Computed values

[HSE06 hybrid DFT] monoclinic HfO2, H_i–Sc_Hf complex, charge -1, spin 1/2, about C1 symmetry, nucleus: H with 1 O at 0.99 Å, 1 Hf at 2.35 Å and 1 Sc at 2.38 Å, part of the defect, 2.35 Å from the atom with the most spin (remark: this charge is never the stable one): A_iso(¹H) = -12.0 MHz, axial component b of the ¹H hyperfine tensor (with A∥ = a + 2b) = 11.7 MHz, spin density integrated over the atom's Voronoi cell = 0.176 electrons, s contribution to the site's PAW-sphere spin magnetisation = -0.002 electrons, net p-electron spin within the atom's projector augmented-wave sphere = 0.010 electrons
[r2SCAN on HSE06 geometries] monoclinic O2Zr, H_i–Sc_Zr complex, charge -1, spin 1/2, about C1 symmetry, nucleus: H with 1 O at 0.98 Å and 1 Sc at 2.27 Å, part of the defect, 2.6 Å from the atom with the most spin (remark: this charge is never the stable one): A_iso(¹H) = -2.00 MHz, axial component b of the ¹H hyperfine tensor (with A∥ = a + 2b) = -3.15 MHz, spin density integrated over the atom's Voronoi cell = 0.049 electrons